First-principles data

1. BiIn2SbTe6 (Pm), sheet, 2-layer-thick film: rVV10 (remark: doubtful) CBM depth below vacuum 4.89 eV